First-principles data

When CaMoO3 (space group Cmcm, orthorhombic) (-4.5% biaxial strain in the (001) plane) is calculated with GGA-PBEsol, the lattice constant a is 2.782 Å, the unit cell dimension b is 9.779 Å, the lattice parameter c is 7.584 Å, the theoretical density is 5.926 g/cm^3, the mean nearest-neighbour (NN) spacing is 2.055 Å and the shortest Ca–neighbor distance in the first coordination shell is 2.304 Å. Experimentally, unstrained CaMoO3 (perovskite type, Pnma) has a density of 5.171 g/cm³ (X-ray cell volume).
We ran LDA on Ag2In2PF (space group P4mm, tetragonal) (at 10 GPa) and found that its lattice constant a is 3.935 Å, its lattice parameter c is 6.351 Å, its theoretical density is 8.363 g/cm^3 and its mean nearest-neighbour (NN) spacing is 2.415 Å.
When In3Ga4AlSe8 (space group P3m1, trigonal) is calculated with PBE+D3(BJ), the lattice constant a is 3.858 Å, the lattice parameter c is 32.51 Å, the theoretical density is 5.080 g/cm^3 and the mean nearest-neighbour (NN) spacing is 2.538 Å.
We ran GGA-PBEsol on CoNiGe2Si2 (space group R-3m, rhombohedral) and found that its lattice constant a is 3.865 Å, its lattice parameter c is 19.09 Å, its theoretical density is 6.436 g/cm^3 and its mean nearest-neighbour (NN) spacing is 2.341 Å.
When Ge7Si (space group P3m1, trigonal) (+1% biaxial strain in the (0001) plane) is calculated with GGA-PBE, the lattice constant a is 4.084 Å, the lattice parameter c is 13.21 Å, the theoretical density is 4.669 g/cm^3, the mean nearest-neighbour (NN) spacing is 2.477 Å, the shortest Ge–neighbor distance in the first coordination shell is 2.427 Å and the longest Ge bond length in the first coordination shell is 2.518 Å.
When Cd3SeTe2 (space group P3m1, trigonal) (+1% uniaxial strain along [1-100]) is calculated with GGA-PBE, the lattice constant a is 4.614 Å, the lattice parameter c is 11.20 Å, the theoretical density is 5.440 g/cm^3, the mean nearest-neighbour (NN) spacing is 2.775 Å, the shortest Te–neighbor distance in the first coordination shell is 2.840 Å and the longest Te bond length in the first coordination shell is 2.866 Å.
We ran GGA-PBE on Fe3Co2Mn (space group P4/mmm, tetragonal) and found that its lattice constant a is 2.831 Å, its lattice parameter c is 8.535 Å, its theoretical density is 8.261 g/cm^3, its mean nearest-neighbour (NN) spacing is 2.452 Å, its shortest Mn–neighbor distance in the first coordination shell is 2.449 Å and its longest Mn bond length in the first coordination shell is 2.449 Å.
We ran PBE+D3(BJ) on berndtite (SnS2) (space group P-3m1, trigonal) (+2% uniaxial strain along [1-100]) and found that its lattice constant a is 3.719 Å, its lattice parameter c is 5.756 Å, its theoretical density is 4.457 g/cm^3, its mean nearest-neighbour (NN) spacing is 2.581 Å, its shortest S–neighbor distance in the first coordination shell is 2.581 Å and its longest S bond length in the first coordination shell is 2.610 Å. Measurements on unstrained SnS2 (P-3m1) find a density of 4.5 g/cm³ (288 to 298 K). Measurements on unstrained SnS2 (hexagonal, P-3m1) find a = 3.648, c = 5.899 Å.